When PdScSi [P-62m] is calculated with r2SCAN+rVV10, the density of states N(E) averaged over approximately EF ± 0.2 eV is 0.522 states/eV per atom.
We ran DFT (PBEsol) on Al4GaInP2As4 [Cm] ((100) plane strained biaxially by +3%) (remark: doubtful) and found that its low-frequency dielectric constant is 13.1.
When Sc2CuLiSe4 [I-42m] is calculated with DFT-LDA, the computed smallest direct gap is 1.540 eV.
We ran HSE06 hybrid DFT on VRuIr2O8 [Immm] and found that its computed bandgap energy is 0.00 eV.
When Zn3HgSTe3 [R3m] is calculated with DFT (PBEsol), the mean atomic volume is 27.2 Å3/atom.
When Al2Pt3La [P6/mmm] is calculated with r2SCAN+SOC, the density of states N(E) averaged over approximately EF ± 0.2 eV is 0.308 states/eV per atom.
We ran r2SCAN+D3(BJ) on V2SnWS8 [Pmm2] and found that its net magnetization is 0.15 μB per atom.
We ran GAM on Ga2InP3 [I-4m2] (under 4 GPa) and found that its mean atomic volume is 21.5 Å3/atom.
We ran DFT (PBEsol) on NbAlPb2O6 [Fm-3m] and found that its bulk elastic modulus is 185 GPa.
We ran r2SCAN-L on AlB2P2As [I-4m2] ((001) plane strained biaxially by -1%) and found that its ΔE vs. the undeformed cell is 2.460 meV per atom and its mean biaxial stress (tension positive) is -2.520 GPa.
We ran DFT (PBEsol) on MgRaPH [P3m1] ((0001) plane strained biaxially by +0.5%) and found that its mean atomic volume is 21.9 Å3/atom.
We ran r2SCAN+D3(BJ) on Mg2SO [Cmmm] and found that its mean atomic volume is 17.1 Å3/atom.
We ran HSE06 hybrid DFT on Al2NiRh [Cmmm] (remark: doubtful: it relaxed to a cell whose proportions differ from the given one's by over 8%; without LO-TO splitting) and found that its highest-frequency Γ mode without LO–TO splitting is 380 1/cm.
When Ru3Al2Si [P4/mmm] (on the lattice of Co3Al2Si) is calculated with r2SCAN meta-GGA, the density of states N(E) averaged over approximately EF ± 0.2 eV is 0.446 states/eV per atom.
When GaZn2PtBa [I4mm] is calculated with r2SCAN meta-GGA, the E_f is -0.54 eV atom⁻¹.
We ran HSE06 hybrid DFT on RbSeO4 [P-1] and found that its mean atomic volume is 20.0 Å3/atom.
When NbGe [P6_3/mmc] is calculated with SevenNet-0 (machine-learned potential), the E_f is -0.19 eV atom⁻¹.
When AlNb2 [I4/mcm] is calculated with HSE06 hybrid DFT, the mean atomic volume is 17.2 Å3/atom.
We ran r2SCAN+SOC on Cd3BeS4 [I-42m] and found that its computed bandgap energy is 2.13 eV.
We ran rSCAN on Y2ZnSb [Amm2] and found that its density of states N(E) averaged over approximately EF ± 0.2 eV is 0.665 states/eV per atom and its average vF is 3.473 10⁵ m/s.
When Zn3Mg4O7 [I4/mmm] ((001) plane strained biaxially by -1.5%) is calculated with DFT (PBEsol), the lowest Γ-point phonon frequency excluding acoustic modes (imaginary reported as negative) is 93.08 1/cm, the mean κ_lat (T = 300 K) is 12.43 W m-1 K-1, the 300 K lattice thermal conductivity (LTC) transverse to the c axis is 15.23 W m-1 K-1 and the isotopically pure lattice thermal conductivity κ_pure at room temperature, averaged over x, y and z is 12.84 W m-1 K-1.
We ran PET-OMAD-S (machine-learned potential) on PdSe2 (palladium diselenide) [Pa-3] (under 4 GPa) and found that its lowest Γ-point phonon frequency excluding acoustic modes (imaginary reported as negative) is 51.20 1/cm.
When B2NP [P3m1] is calculated with HSEsol, the computed bandgap energy is 0.86 eV.
We ran OFR2 on In5Ba [P6/mmm] and found that its density of states N(E) averaged over approximately EF ± 0.2 eV is 0.503 states/eV per atom.
When CdI2-type hafnium diselenide is calculated with PET-OMAD-S+D3(BJ) (machine-learned potential), the mean κ_lat (T = 300 K) is 6.282 W m-1 K-1, the 300 K lattice thermal conductivity (LTC) transverse to the c axis is 8.154 W m-1 K-1, the lattice thermal conductivity parallel to c (300 K) is 2.541 W m-1 K-1 and the isotopically pure lattice thermal conductivity κ_pure at room temperature, averaged over x, y and z is 6.370 W m-1 K-1.
We ran TM on AlGaCdSTeSe2 [P1] and found that its E_f is -0.63 eV atom⁻¹.
When CaLu2O4 [Cmcm] is calculated with DFT (PBEsol), the E_f is -3.41 eV atom⁻¹.
When TiHf3N4 [Cmmm] is calculated with vdW-DF3-opt1, the E_f is -2.00 eV atom⁻¹.
When Ga2Te3 (gallium(III) telluride) [R-3m] is calculated with r2SCAN-L, the density of states N(E) averaged over approximately EF ± 0.2 eV is 0.363 states/eV per atom.
We ran DFT (PBEsol) on Ca2Sr2BaO5 [C2/m] and found that its mean atomic volume is 16.2 Å3/atom.
We ran HSE06 hybrid DFT on Al3AgAs2Te2 [P-4m2] and found that its computed bandgap energy is 1.60 eV.
We ran evGW@r2SCAN on K2CsBr3 [Immm] (under 4 GPa) and found that its computed bandgap energy is 7.99 eV.